According to r2SCAN, with HSE06's ε∞, Mn3 O6 Pa1 [P1] has an ω_max(Γ) with LO–TO splitting of 686 1/cm.
According to r2SCAN+rVV10, Cl1 Nd1 Ni1 [P-3m1] has a ρ_calc of 5.61 g/cm³ and a formation energy ΔEcp relative to the most competing phases of 28 meV per atom.
At the HSE06+D3 level, As1 Bi1 Ga2 [I-42d] shows a net magnetic moment μ of 0.00 μB/atom.
At the r2SCAN+rVV10 level, Ga1 La3 Te6 [Cmc21] shows a phononic thermal conductivity κph parallel to the crystallographic a axis at 300 K from the BTE at the r2SCAN level of 1.62 W/m-K, a lattice thermal conductivity along the b axis at 300 K (BTE, r2SCAN) of 1.34 W/m-K, a lattice contribution to the c-axis thermal conductivity at 300 K from Boltzmann transport theory at the r2SCAN level of 1.46 W/m-K, a mean free path above which phonons carry half of the heat at 300 K (Boltzmann transport, r²SCAN) of 54.2 nm, an isotopically pure average lattice thermal conductivity at 300 K (r2SCAN, BTE) of 1.48 W/m-K and a fractional four-phonon contribution to the inverse lifetime of heat-carrying phonons at 300 K from Boltzmann transport theory at the r2SCAN level of 5.2 %.